Relaxed structures from a DFT study of an extra Br atom in amorphous TaN

They can include metastable forms, forms that only their symmetry keeps from distorting, and reference structures, such as a clean host or a free molecule. Many lattices were held, and may come from another functional. Learned potentials proposed many of the starting structures, and made any amorphous part.

A cell of the glass after its guest was taken out (56 N and 56 Ta atoms), relaxed in r2SCAN:
112
Lattice="11.1741 0.145 -0.0161 0.1468 11.2452 0.08 -0.0188 0.0754 10.7747" pbc="T T T"
N 7.416 1.399 0.109
N 2.308 1.956 0.146
N 9.927 3.924 0.108
Ta 3.765 3.586 0.324
Ta 10.351 9.152 0.269
Ta 10.345 6.102 0.367
Ta 1.818 7.975 0.435
Ta 7.661 7.946 0.454
Ta 6.857 4.88 0.564
N 3.011 9.912 0.651
Ta 3.605 0.546 0.91
Ta 5.204 9.471 0.945
Ta 8.027 10.765 1.075
N 9.559 7.645 1.435
N 10.641 1.798 1.58
Ta 6.28 2.107 1.591
N 3.795 5.308 1.603
Ta 1.644 5.115 1.719
N 3.836 7.983 1.716
N 7.821 3.607 1.833
N 5.323 0.097 1.968
N 0.583 9.011 2.031
N 6.88 6.328 2.114
Ta 9.947 3.75 2.228
N 7.331 9.177 2.224
Ta 1.622 2.12 2.284
N 10.802 5.566 2.529
N 2.272 0.265 2.596
N 7.881 0.861 2.687
Ta 2.541 9.448 2.717
Ta 4.11 3.699 2.931
Ta 9.586 9.137 2.969
Ta 9.787 0.718 3.102
Ta 0.519 7.203 3.13
Ta 3.795 6.583 3.278
Ta 6.943 4.661 3.439
Ta 6.901 7.714 3.56
Ta 4.185 0.585 3.723
N 5.827 2.591 3.673
N 0.49 2.909 3.679
N 2.474 4.928 3.776
N 5.062 5.087 4.145
N 2.249 7.743 4.111
N 8.797 4.133 4.21
Ta 9.415 6.146 4.374
N 5.059 7.861 4.399
N 10.549 10.278 4.423
Ta 7.216 1.317 4.545
N 8.605 8.317 4.641
N 3.421 10.234 4.713
N 9.299 1.443 5.026
N 6.102 11.162 5.014
Ta 2.328 3.056 5.055
N 7.263 6.262 5.076
Ta 10.399 3.312 5.166
N 11.243 6.795 5.165
N 3.997 1.698 5.497
Ta 5.218 3.457 5.554
Ta 2.142 6.048 5.578
N 1.214 1.351 5.75
Ta 10.313 8.555 5.843
Ta 2.01 9.014 5.789
Ta 10.837 0.231 5.912
Ta 4.996 6.247 5.928
Ta 5.123 9.466 5.875
N 7.039 2.632 6.223
N 0.824 3.986 6.245
N 3.552 4.54 6.225
Ta 7.66 4.786 6.378
Ta 2.932 0.233 6.545
Ta 7.525 8.078 6.479
Ta 10.764 5.677 6.888
Ta 5.701 0.824 7.006
Ta 8.716 1.94 7.14
N 9.457 3.993 7.133
N 0.447 9.572 7.069
N 3.397 9.494 7.229
N 6.795 10.009 7.228
N 5.485 7.771 7.346
N 9.52 11.28 7.53
Ta 0.931 2.31 7.617
N 1.524 6.389 7.587
N 4.979 2.69 7.904
Ta 3.304 7.497 7.904
Ta 4.011 4.468 8.291
N 1.832 0.458 8.368
Ta 0.392 7.996 8.513
N 4.606 11.248 8.473
Ta 8.962 7.5 8.635
Ta 6.311 6.291 8.679
Ta 8.264 10.137 8.716
N 2.024 3.66 8.801
Ta 11.161 11.194 8.81
Ta 5.593 9.248 8.883
N 8.398 2.578 8.99
N 10.627 6.076 9.013
Ta 3.411 1.713 9.05
Ta 8.962 4.543 9.124
N 10.967 1.897 9.307
Ta 3.009 10.118 9.412
Ta 6.464 2.785 9.521
Ta 1.591 5.632 9.561
N 5.336 4.773 9.941
N 0.929 9.526 9.9
N 8.08 6.176 10.157
N 5.728 7.677 10.315
N 9.54 11.001 10.273
N 6.858 9.969 10.366
Ta 0.746 3.209 10.46
N 4.864 1.95 10.626
Ta 9.404 1.766 10.657
Ta 4.099 6.57 10.751

A cell of the glass with one added Br atom (1 Br, 56 N and 56 Ta atoms), relaxed in r2SCAN:
113
Lattice="11.1741 0.145 -0.0161 0.1468 11.2452 0.08 -0.0188 0.0754 10.7747" pbc="T T T"
N 7.521 1.51 0.11
N 2.284 2.006 0.092
N 9.942 3.926 0.115
Ta 3.824 3.618 0.269
Ta 10.316 9.174 0.281
Ta 10.268 6.11 0.397
Ta 1.79 7.986 0.426
Ta 7.623 7.994 0.427
N 2.941 9.914 0.636
Ta 6.948 4.84 0.663
Ta 3.531 0.547 0.83
Ta 5.151 9.488 0.898
Ta 8.034 10.788 1.062
N 9.496 7.669 1.449
N 10.669 1.735 1.549
Ta 6.179 1.984 1.504
Ta 1.669 5.09 1.638
N 3.8 5.319 1.58
N 3.799 8.004 1.712
N 5.218 0.089 1.904
N 6.675 6.453 1.873
N 0.551 8.989 2.039
N 7.643 3.535 2.06
N 7.249 9.199 2.123
Ta 1.622 2.15 2.218
Ta 9.966 3.712 2.213
N 10.914 5.551 2.357
N 2.233 0.279 2.558
N 7.958 0.892 2.631
Ta 2.504 9.441 2.705
Ta 4.042 3.68 2.897
Ta 9.593 9.132 2.989
Ta 9.846 0.733 3.112
Ta 0.47 7.161 3.141
Ta 3.782 6.585 3.263
N 5.579 2.393 3.513
Ta 7.063 5.099 3.467
Ta 6.872 7.767 3.545
Ta 4.073 0.709 3.617
N 0.471 2.907 3.645
N 2.456 4.952 3.762
Ta 7.761 2.468 3.988
N 8.927 4.257 4.141
N 5.096 5.076 4.083
N 2.209 7.729 4.082
N 5.004 7.828 4.38
N 10.668 10.233 4.472
N 8.488 8.43 4.633
Ta 9.236 6.262 4.664
N 3.378 10.24 4.666
Br 6.543 10.974 4.669
Ta 2.372 3.087 5.036
N 9.395 1.548 5.062
Ta 10.485 3.352 5.168
N 11.213 6.779 5.22
N 7.151 6.344 5.295
Ta 5.256 3.421 5.417
N 4.06 1.647 5.529
Ta 2.121 6.055 5.568
N 1.214 1.43 5.73
Ta 1.874 9.068 5.716
Ta 10.872 0.262 5.927
Ta 4.967 6.208 5.903
Ta 10.224 8.582 5.876
Ta 4.919 9.326 5.928
N 7.081 2.58 6.053
N 0.877 4.064 6.212
N 3.579 4.515 6.176
Ta 2.883 0.23 6.513
Ta 7.37 8.063 6.527
Ta 7.528 4.818 6.615
Ta 5.66 0.834 6.939
Ta 10.785 5.662 6.987
N 0.385 9.586 7.126
Ta 8.643 2.049 7.229
N 9.475 3.952 7.195
N 3.227 9.492 7.224
N 6.575 10.05 7.228
N 9.437 0.195 7.418
N 5.4 7.752 7.38
N 8.944 9.015 7.405
Ta 0.966 2.386 7.577
N 1.508 6.396 7.596
N 5.026 2.72 7.85
Ta 3.276 7.495 7.903
Ta 4.098 4.484 8.234
N 7.185 1.108 8.347
N 1.788 0.517 8.393
N 4.495 11.315 8.356
Ta 0.432 8.017 8.54
N 2.112 3.695 8.727
Ta 9.028 7.415 8.657
Ta 8.203 10.423 8.656
Ta 6.343 6.327 8.762
Ta 11.17 11.261 8.816
Ta 5.565 9.282 8.895
Ta 3.394 1.753 9.011
N 10.808 2.055 9.14
Ta 8.916 4.431 9.144
N 10.668 6.088 9.084
Ta 2.971 10.144 9.392
Ta 6.558 2.769 9.451
Ta 1.623 5.638 9.566
N 0.894 9.549 9.908
N 5.38 4.817 10.008
N 8.112 6.138 10.189
N 5.709 7.75 10.308
N 9.535 11.049 10.267
Ta 0.771 3.267 10.368
N 6.824 10.048 10.358
N 4.859 1.943 10.547
Ta 9.457 1.881 10.656
Ta 4.123 6.602 10.762

A cell of the glass after its guest was taken out (56 N and 56 Ta atoms), relaxed in r2SCAN:
112
Lattice="11.1741 0.145 -0.0161 0.1468 11.2452 0.08 -0.0188 0.0754 10.7747" pbc="T T T"
N 2.299 1.993 0.106
N 9.946 3.915 0.117
N 7.534 1.511 0.157
Ta 3.839 3.598 0.289
Ta 10.311 9.168 0.277
Ta 10.259 6.101 0.394
Ta 1.805 7.983 0.423
Ta 7.616 7.993 0.393
N 2.965 9.912 0.618
Ta 6.961 4.828 0.677
Ta 3.551 0.542 0.86
Ta 5.173 9.494 0.885
Ta 8.031 10.781 1.085
N 9.482 7.664 1.437
N 10.633 1.709 1.584
Ta 6.17 1.935 1.551
Ta 1.681 5.082 1.641
N 3.824 5.308 1.586
N 3.809 8.006 1.704
N 6.666 6.441 1.865
N 0.553 8.981 2.03
N 7.631 3.512 2.078
N 7.231 9.178 2.1
N 5.382 11.277 2.06
Ta 1.635 2.14 2.233
Ta 9.963 3.704 2.219
N 10.928 5.545 2.341
N 2.255 0.266 2.567
N 7.891 0.824 2.736
Ta 2.491 9.442 2.691
Ta 4.051 3.667 2.912
Ta 9.588 9.118 2.991
Ta 9.815 0.712 3.142
Ta 0.466 7.155 3.137
Ta 3.786 6.586 3.255
Ta 7.074 5.099 3.474
Ta 6.863 7.779 3.532
N 5.586 2.355 3.559
Ta 4.115 0.637 3.707
N 0.475 2.909 3.651
N 2.46 4.954 3.762
Ta 7.739 2.444 4.01
N 8.936 4.268 4.135
N 5.1 5.076 4.089
N 2.205 7.734 4.076
N 4.997 7.855 4.374
N 10.674 10.222 4.48
N 8.458 8.483 4.619
Ta 9.224 6.284 4.69
N 3.304 10.242 4.672
Ta 2.369 3.092 5.042
N 9.402 1.553 5.085
Ta 10.479 3.361 5.168
N 11.217 6.801 5.235
N 7.148 6.358 5.295
Ta 5.248 3.436 5.436
N 4.029 1.678 5.549
Ta 2.126 6.052 5.568
N 1.205 1.44 5.742
Ta 1.85 9.068 5.715
Ta 4.91 9.421 5.838
Ta 10.878 0.262 5.932
Ta 4.964 6.231 5.9
Ta 10.187 8.596 5.886
N 7.044 2.509 6.039
N 0.876 4.064 6.221
N 3.579 4.532 6.185
Ta 2.853 0.24 6.526
Ta 7.352 8.105 6.491
Ta 7.511 4.84 6.631
Ta 5.635 0.826 6.839
N 6.586 10.141 6.935
Ta 10.786 5.659 6.989
N 0.374 9.569 7.128
Ta 8.624 2.031 7.227
N 9.457 3.945 7.18
N 3.239 9.488 7.183
N 5.413 7.803 7.345
N 9.458 0.205 7.424
N 8.919 9.031 7.409
Ta 0.987 2.395 7.596
N 1.517 6.402 7.595
N 5.021 2.731 7.863
Ta 3.293 7.512 7.881
Ta 4.111 4.495 8.242
N 7.169 1.106 8.343
N 4.526 11.305 8.336
N 1.794 0.515 8.412
Ta 0.43 8.009 8.546
Ta 9.019 7.417 8.642
N 2.151 3.685 8.731
Ta 8.211 10.452 8.673
Ta 6.358 6.339 8.753
Ta 5.613 9.361 8.814
Ta 11.18 11.257 8.825
Ta 3.416 1.74 9.02
N 10.823 2.052 9.149
Ta 8.918 4.414 9.139
N 10.664 6.101 9.081
Ta 2.988 10.142 9.386
Ta 6.557 2.742 9.456
Ta 1.621 5.631 9.566
N 0.905 9.539 9.903
N 5.395 4.822 10.019
N 8.116 6.131 10.187
N 5.688 7.789 10.256
N 9.535 11.047 10.274
Ta 0.785 3.267 10.374
N 6.829 10.065 10.356
N 4.88 1.918 10.568
Ta 9.464 1.876 10.662
Ta 4.138 6.597 10.766

A cell of the glass after its guest was taken out (56 N and 56 Ta atoms), relaxed in r2SCAN:
112
Lattice="11.1741 0.145 -0.0161 0.1468 11.2452 0.08 -0.0188 0.0754 10.7747" pbc="T T T"
N 2.309 1.978 0.123
N 9.963 3.913 0.112
N 7.54 1.494 0.153
Ta 3.841 3.593 0.299
Ta 10.359 9.177 0.315
Ta 10.283 6.105 0.381
Ta 1.82 7.974 0.444
Ta 7.649 7.978 0.457
N 3.004 9.907 0.648
Ta 6.957 4.843 0.684
Ta 3.601 0.551 0.893
Ta 5.185 9.475 0.908
Ta 8.029 10.785 1.123
N 9.537 7.662 1.46
N 10.635 1.719 1.577
Ta 6.198 1.967 1.556
N 3.819 5.297 1.608
Ta 1.68 5.068 1.657
N 3.811 7.988 1.733
N 6.689 6.453 1.908
N 5.486 11.289 1.996
N 7.653 3.527 2.086
N 0.584 8.988 2.059
Ta 1.637 2.101 2.238
Ta 9.964 3.701 2.218
N 7.321 9.178 2.186
N 10.936 5.528 2.346
N 2.288 0.262 2.58
N 7.922 0.845 2.732
Ta 2.527 9.441 2.721
Ta 4.065 3.648 2.928
Ta 9.581 9.126 3.033
Ta 9.829 0.743 3.166
Ta 0.448 7.157 3.155
Ta 3.799 6.564 3.283
Ta 7.08 5.097 3.499
N 5.612 2.375 3.573
Ta 6.91 7.763 3.601
N 0.463 2.868 3.669
Ta 4.305 0.563 3.773
N 2.484 4.902 3.777
Ta 7.759 2.446 4.03
N 5.113 5.063 4.113
N 2.212 7.707 4.098
N 8.925 4.259 4.162
N 5.027 7.834 4.389
N 10.59 10.277 4.464
Ta 9.261 6.249 4.708
N 8.539 8.424 4.717
N 3.347 10.192 4.705
N 5.934 11.056 5.018
N 9.416 1.568 5.122
Ta 2.391 3.062 5.071
Ta 10.481 3.368 5.187
N 11.221 6.795 5.231
N 7.172 6.332 5.348
Ta 5.271 3.41 5.46
N 4.018 1.676 5.569
Ta 2.124 6.026 5.572
N 1.257 1.387 5.76
Ta 1.958 8.99 5.786
Ta 5.057 9.441 5.81
Ta 10.885 0.236 5.922
Ta 5.01 6.199 5.947
Ta 10.273 8.582 5.951
N 7.102 2.522 6.072
N 0.896 4.034 6.233
N 3.601 4.517 6.202
Ta 2.893 0.203 6.555
Ta 7.556 4.766 6.619
Ta 7.472 8.118 6.567
Ta 5.741 0.786 6.843
Ta 10.82 5.653 7.007
N 0.452 9.572 7.122
N 9.507 3.909 7.227
N 3.32 9.466 7.236
N 6.764 10.023 7.186
Ta 8.687 1.966 7.265
N 5.464 7.769 7.373
N 9.578 11.263 7.469
Ta 0.971 2.346 7.608
N 1.544 6.397 7.606
N 5.052 2.703 7.852
Ta 3.327 7.481 7.908
N 7.222 1.078 8.348
Ta 4.117 4.451 8.261
N 1.81 0.485 8.416
N 4.573 11.293 8.352
Ta 8.97 7.471 8.646
Ta 0.393 7.997 8.558
N 2.13 3.658 8.738
Ta 8.265 10.278 8.726
Ta 6.348 6.311 8.773
Ta 11.174 11.195 8.829
Ta 5.616 9.291 8.875
Ta 3.442 1.712 9.028
N 10.809 2.003 9.139
N 10.664 6.1 9.064
Ta 8.913 4.432 9.15
Ta 3.027 10.137 9.409
Ta 6.579 2.725 9.451
Ta 1.634 5.622 9.572
N 0.937 9.527 9.916
N 5.392 4.8 10.033
N 8.117 6.148 10.19
N 5.72 7.757 10.303
N 9.58 11.041 10.32
Ta 0.792 3.244 10.373
N 6.869 10.034 10.373
N 4.898 1.932 10.573
Ta 9.462 1.874 10.661
Ta 4.145 6.584 10.782

A cell of the glass with one added Br atom (1 Br, 56 N and 56 Ta atoms), relaxed in r2SCAN:
113
Lattice="10.9836 0.1176 -0.1858 0.1194 11.182 0.0872 -0.1883 0.0863 11.0105" pbc="T T T"
Ta 9.395 3.415 -0.083
N 3.094 3.555 -0.013
N 5.642 6.632 0.115
N 1.515 9.831 0.112
Ta 4.684 10.963 0.306
Ta 7.387 5.634 0.483
N 2.189 5.888 0.512
Ta 1.331 0.677 0.633
N 10.292 1.593 0.57
N 9.4 6.47 0.747
N 8.538 10.242 0.68
Ta 4.346 5.148 0.796
N 5.808 1.315 0.917
Ta 1.277 4.119 1.178
Ta 4.734 8.103 1.225
Ta 3.632 2.105 1.414
N 8.191 3.987 1.464
Ta 0.455 6.912 1.486
Ta 6.331 3.162 1.592
N 10.649 8.956 1.555
Ta 10.177 10.941 1.641
Ta 8.725 8.279 1.71
N 5.7 9.771 1.692
N 3.113 11.215 1.874
N 1.556 2.329 2.176
Ta 1.745 9.345 2.201
Ta 7.292 10.968 2.164
N 4.443 3.815 2.443
N 4.354 6.536 2.467
N 7.5 6.634 2.452
Ta 9.341 5.258 2.647
Ta 10.506 2.271 2.662
N 0.477 5.193 2.72
N 8.886 0.901 2.802
Ta 5.904 5.404 3.273
Ta 4.539 10.539 3.326
N 1.456 7.677 3.366
N 7.903 9.534 3.467
N 5.966 0.64 3.689
Ta 2.11 0.873 3.675
N 6.603 3.513 3.744
N 9.296 3.427 3.913
Ta 3.584 7.673 3.948
Ta 4.747 2.423 4.054
N 2.635 9.776 4.068
Ta 7.699 1.855 4.154
Ta 8.242 7.629 4.356
Ta 1.094 5.999 4.502
Ta 9.734 10.783 4.478
N 0.188 1.205 4.565
N 9.495 6.015 4.63
N 2.8 2.501 4.707
N 5.167 9.01 4.708
N 3.027 5.706 4.95
N 6.65 6.347 5.04
N 9.853 8.761 5.065
Ta 7.935 4.522 5.181
Ta 0.957 8.839 5.239
Ta 6.774 10.375 5.261
N 0.512 4.313 5.483
Ta 10.319 2.774 5.697
Ta 4.939 5.302 5.907
Ta 3.559 9.891 5.918
Ta 2.34 3.84 6.098
Ta 0.733 0.135 6.341
N 0.841 6.999 6.311
Ta 3.348 1.355 6.404
Ta 5.93 7.879 6.365
Ta 10.294 5.582 6.614
Ta 8.544 0.726 6.705
N 6.3 3.896 6.716
Ta 5.999 1.911 6.847
Ta 2.93 7.008 6.757
N 5.196 11.069 6.88
N 1.322 2.227 6.965
N 8.313 5.341 6.979
Ta 9.182 9.076 6.963
N 3.466 4.924 7.429
N 4.187 8.511 7.433
N 0.354 9.54 7.418
N 9.718 2.082 7.644
N 2.588 10.97 7.592
N 5.791 6.27 7.917
Ta 8.133 3.491 8.014
N 9.67 7.306 8.037
Ta 6.828 10.439 8.149
N 4.482 2.274 8.311
N 0.643 5.279 8.406
Ta 7.802 6.525 8.369
Ta 0.673 7.751 8.351
N 8.903 10.547 8.512
Ta 0.255 3.183 8.595
Ta 5.181 4.363 8.669
Ta 4.125 10.185 8.695
N 2.631 7.053 8.874
Ta 1.322 10.474 9.163
Ta 4.612 7.339 9.304
Ta 9.788 1.044 9.527
Ta 2.854 2.147 9.546
Ta 2.454 5.017 9.484
N 0.893 1.365 9.662
N 8.227 5.019 9.747
N 5.706 11.134 9.719
N 8.032 2.147 9.84
Ta 10.184 5.893 9.767
Ta 6.097 1.986 9.877
Br 7.397 8.487 10.104
Ta 10.003 9.481 10.343
N 0.134 7.558 10.43
N 4.095 9.078 10.412
N 0.106 3.96 10.53
N 5.748 4.05 10.676
Ta 2.192 8.084 10.702

A cell of the glass with one added Br atom (1 Br, 56 N and 56 Ta atoms), relaxed in r2SCAN:
113
Lattice="10.9836 0.1176 -0.1858 0.1194 11.182 0.0872 -0.1883 0.0863 11.0105" pbc="T T T"
Ta 9.346 3.212 -0.098
N 1.511 9.665 0.217
N 8.484 10.138 0.211
Ta 4.532 10.988 0.159
Ta 7.186 5.573 0.341
N 2.236 5.745 0.491
Ta 1.236 0.519 0.631
N 10.176 1.378 0.587
Ta 4.262 5.026 0.714
N 5.63 1.292 0.909
N 9.36 6.365 0.968
Ta 1.273 4.022 1.141
Ta 8.418 8.184 1.133
Ta 5.252 7.83 1.227
Ta 3.52 2.071 1.333
N 8.134 3.936 1.355
N 10.492 8.749 1.386
N 5.728 9.779 1.409
Ta 0.521 6.809 1.534
Ta 6.354 3.053 1.622
Ta 9.846 10.682 1.645
N 3.111 11.149 1.876
N 1.521 2.162 2.113
N 6.947 6.867 2.115
Ta 7.128 11.114 2.129
N 4.16 6.383 2.309
Ta 1.499 9.331 2.264
N 4.468 3.684 2.373
Ta 9.629 4.736 2.378
Ta 10.534 2.067 2.648
N 0.656 5.11 2.769
N 8.232 9.366 2.793
N 8.896 0.773 2.916
Ta 5.743 5.371 3.198
Ta 4.619 10.284 3.171
N 1.284 7.695 3.451
N 5.92 0.648 3.61
Ta 2.182 0.817 3.696
N 6.628 3.543 3.713
Ta 3.487 7.687 3.677
Ta 6.802 8.153 3.795
N 9.289 3.39 3.946
N 2.662 9.761 3.998
Ta 4.766 2.408 4.077
Ta 7.708 1.854 4.168
Br 9.322 6.57 4.295
N 0.279 1.191 4.645
N 2.765 2.538 4.647
Ta 1.188 6.034 4.564
N 5.027 8.768 4.749
Ta 9.893 10.868 4.67
N 3.127 5.823 4.975
N 6.471 6.35 4.961
Ta 7.836 4.54 5.28
N 10.072 8.997 5.319
Ta 1.083 8.887 5.367
N 0.413 4.401 5.537
Ta 6.57 10.696 5.475
N 7.492 8.863 5.551
Ta 10.319 2.768 5.7
Ta 3.653 9.973 5.848
Ta 4.937 5.288 5.947
Ta 2.361 3.95 5.97
Ta 3.336 1.533 6.431
N 0.904 6.975 6.388
Ta 0.945 0.215 6.472
N 4.961 0.159 6.591
Ta 5.978 7.909 6.6
N 6.371 3.982 6.754
Ta 10.322 5.558 6.8
Ta 8.51 0.646 6.865
Ta 5.99 2.021 6.864
N 1.313 2.345 6.949
Ta 3.012 7.051 6.863
Ta 8.917 9.008 6.902
N 8.34 5.522 7.014
N 4.209 8.609 7.396
N 3.503 4.885 7.477
N 0.872 9.505 7.534
N 9.728 2.039 7.656
N 5.811 6.337 7.924
N 2.823 11.263 7.859
Ta 8.205 3.562 7.986
N 9.694 7.386 8.2
N 4.544 2.39 8.387
Ta 0.75 7.689 8.434
Ta 4.7 10.36 8.499
Ta 0.259 3.136 8.584
N 0.628 5.289 8.572
Ta 7.783 6.626 8.607
N 9.021 10.37 8.586
Ta 5.333 4.496 8.755
N 2.763 7.014 8.946
Ta 1.721 10.269 9.28
Ta 2.548 4.929 9.374
Ta 4.804 7.547 9.389
Ta 2.851 1.815 9.476
Ta 7.319 9.529 9.525
Ta 9.832 0.868 9.56
N 0.831 1.173 9.601
N 8.031 2.023 9.717
N 8.285 4.908 9.78
N 6.073 11.039 9.812
Ta 6.112 1.949 9.891
Ta 10.222 5.75 9.964
N 3.631 9.349 9.97
Ta 10.296 9.334 10.227
N 0.055 3.738 10.529
N 0.31 7.388 10.51
N 6.752 7.779 10.552
N 5.738 3.963 10.717
N 2.901 3.488 10.827
Ta 2.338 7.951 10.833

A cell of the glass after its guest was taken out (56 N and 56 Ta atoms), relaxed in r2SCAN:
112
Lattice="10.9836 0.1176 -0.1858 0.1194 11.182 0.0872 -0.1883 0.0863 11.0105" pbc="T T T"
Ta 9.307 3.254 -0.073
N 1.517 9.669 0.215
N 8.494 10.149 0.198
Ta 4.528 11 0.161
Ta 7.172 5.606 0.34
N 2.221 5.753 0.526
Ta 1.226 0.52 0.644
N 10.172 1.407 0.595
Ta 4.255 5.032 0.731
N 5.608 1.305 0.914
N 9.328 6.376 1.048
Ta 1.252 4.028 1.147
Ta 8.422 8.203 1.149
Ta 5.219 7.852 1.236
Ta 3.511 2.082 1.343
N 8.135 3.978 1.387
N 10.499 8.765 1.389
N 5.731 9.79 1.411
Ta 0.491 6.806 1.541
Ta 6.37 3.059 1.615
Ta 9.852 10.694 1.64
N 3.109 11.149 1.883
N 1.511 2.171 2.13
N 6.927 6.915 2.093
Ta 7.128 11.148 2.094
N 4.177 6.377 2.324
Ta 1.523 9.313 2.26
N 4.493 3.676 2.375
Ta 9.533 4.849 2.519
Ta 10.512 2.082 2.672
N 0.558 5.101 2.787
N 8.249 9.383 2.811
N 8.89 0.781 2.911
Ta 5.8 5.382 3.199
Ta 4.63 10.285 3.179
N 1.31 7.665 3.428
N 5.937 0.632 3.618
Ta 2.185 0.81 3.694
N 6.634 3.52 3.73
Ta 3.518 7.649 3.731
Ta 6.824 8.147 3.807
N 9.293 3.365 3.967
N 2.676 9.738 4.001
Ta 4.774 2.403 4.079
Ta 7.721 1.843 4.185
N 0.272 1.16 4.633
N 2.776 2.527 4.65
Ta 1.147 6.026 4.566
Ta 9.867 10.807 4.635
N 5.06 8.796 4.767
N 6.582 6.368 4.938
N 3.097 5.784 4.973
Ta 7.907 4.601 5.204
N 10.043 8.899 5.24
Ta 1.057 8.858 5.35
Ta 6.578 10.701 5.488
N 0.457 4.353 5.562
N 7.503 8.872 5.57
Ta 10.326 2.734 5.71
Ta 4.968 5.315 5.924
Ta 3.629 9.973 5.856
Ta 2.378 3.934 5.988
Ta 3.34 1.509 6.421
N 0.878 6.961 6.372
Ta 0.917 0.18 6.458
N 4.977 0.149 6.601
Ta 5.98 7.922 6.602
N 6.37 3.991 6.724
Ta 10.299 5.552 6.743
Ta 8.541 0.634 6.864
Ta 5.99 2.037 6.882
Ta 3.009 7.031 6.857
Ta 8.968 8.973 6.882
N 1.333 2.309 6.974
N 8.331 5.542 6.954
N 4.203 8.596 7.398
N 3.527 4.894 7.47
N 0.804 9.501 7.532
N 9.726 2.041 7.682
N 2.814 11.196 7.796
N 5.812 6.343 7.911
Ta 8.202 3.567 7.984
N 9.722 7.322 8.144
N 4.531 2.379 8.385
Ta 0.753 7.683 8.411
N 0.652 5.258 8.539
Ta 4.691 10.346 8.503
Ta 0.265 3.131 8.595
Ta 7.791 6.625 8.587
N 9.037 10.366 8.575
Ta 5.342 4.507 8.744
N 2.758 7.016 8.948
Ta 1.718 10.274 9.275
Ta 2.561 4.947 9.371
Ta 4.806 7.537 9.394
Ta 2.842 1.845 9.489
Ta 7.324 9.533 9.505
Ta 9.83 0.876 9.575
N 0.831 1.183 9.613
N 8.046 2.058 9.744
N 8.282 4.922 9.787
N 6.07 11.048 9.807
Ta 6.119 1.957 9.886
Ta 10.226 5.771 9.867
N 3.638 9.334 9.985
Ta 10.302 9.347 10.233
N 0.019 3.758 10.547
N 0.287 7.381 10.496
N 6.757 7.795 10.54
N 5.742 3.97 10.718
N 2.886 3.504 10.842
Ta 2.322 7.95 10.83

A cell of the glass after its guest was taken out (56 N and 56 Ta atoms), relaxed in r2SCAN:
112
Lattice="10.9836 0.1176 -0.1858 0.1194 11.182 0.0872 -0.1883 0.0863 11.0105" pbc="T T T"
Ta 9.273 3.421 -0.031
N 1.538 9.725 0.196
Ta 4.556 10.997 0.198
Ta 7.12 5.613 0.267
N 8.422 10.112 0.377
N 10.186 1.515 0.61
N 2.24 5.811 0.551
Ta 1.234 0.578 0.657
Ta 4.277 5.072 0.781
N 9.539 6.235 0.769
N 5.681 1.293 0.935
Ta 1.291 4.029 1.147
Ta 8.618 8.117 1.246
Ta 5.335 7.841 1.3
Ta 3.556 2.069 1.394
N 10.587 8.802 1.419
N 8.109 4.083 1.46
Ta 0.552 6.847 1.53
Ta 6.329 3.09 1.623
N 5.762 9.784 1.574
Ta 9.939 10.738 1.663
N 3.079 11.14 1.892
Ta 7.231 11.139 2.032
N 1.527 2.212 2.154
N 7.06 6.955 2.161
Ta 1.579 9.34 2.248
N 4.434 3.747 2.421
N 4.286 6.513 2.409
Ta 9.438 5.176 2.619
Ta 10.479 2.203 2.66
N 0.551 5.103 2.745
N 8.907 0.865 2.856
N 8.465 9.433 3.043
Ta 5.885 5.376 3.201
Ta 4.599 10.393 3.171
N 1.385 7.678 3.421
N 6.008 0.531 3.659
Ta 2.099 0.832 3.726
N 6.604 3.504 3.753
N 9.284 3.42 3.928
Ta 3.521 7.678 3.883
Ta 4.762 2.363 4.046
Ta 8.102 7.51 4.021
N 2.613 9.763 4.052
Ta 7.713 1.844 4.171
N 0.189 1.186 4.611
Ta 1.041 6.014 4.551
N 9.496 6.127 4.585
Ta 9.762 10.787 4.555
N 2.766 2.535 4.657
N 5.106 9.082 4.709
N 6.575 6.395 4.933
N 3.015 5.778 4.963
Ta 7.908 4.61 5.177
Ta 0.971 8.929 5.343
N 0.445 4.352 5.54
Ta 6.687 10.578 5.487
N 7.702 8.76 5.596
Ta 10.284 2.77 5.727
Ta 4.916 5.352 5.881
Ta 3.524 9.97 5.897
Ta 2.331 3.907 6.026
N 0.831 7.057 6.329
Ta 0.766 0.188 6.448
Ta 3.313 1.466 6.397
Ta 5.947 7.928 6.404
N 5.128 11.273 6.63
N 6.308 3.965 6.7
Ta 10.237 5.615 6.675
Ta 2.98 7.055 6.818
Ta 8.557 0.65 6.912
Ta 5.996 1.987 6.856
N 1.282 2.285 6.964
N 8.254 5.508 6.993
Ta 8.943 9.006 7.187
N 3.487 4.9 7.442
N 4.233 8.621 7.385
N 0.52 9.536 7.487
N 9.701 2.115 7.711
N 2.741 11.101 7.679
N 5.723 6.364 7.812
Ta 8.156 3.602 7.969
N 9.687 7.247 8.063
N 4.499 2.295 8.338
Ta 0.723 7.73 8.39
N 0.655 5.332 8.495
Ta 4.669 10.423 8.505
Ta 0.257 3.236 8.595
Ta 7.627 6.664 8.562
Ta 5.288 4.514 8.707
N 9.034 10.517 8.726
N 2.74 7.06 8.915
Ta 4.786 7.568 9.349
Ta 1.685 10.336 9.252
Ta 2.567 4.981 9.393
Ta 2.856 1.959 9.526
Ta 9.835 1.018 9.62
N 0.862 1.261 9.623
Ta 7.335 9.523 9.604
N 8.229 4.962 9.707
Ta 6.118 1.975 9.849
N 8.043 2.169 9.839
Ta 10.123 5.929 9.77
N 6.074 11.067 9.781
N 3.623 9.39 9.953
Ta 10.317 9.446 10.278
N 0.299 7.452 10.458
N -0.042 3.976 10.579
N 6.736 7.756 10.568
N 5.718 3.98 10.704
Ta 2.342 7.999 10.789
N 2.894 3.551 10.904
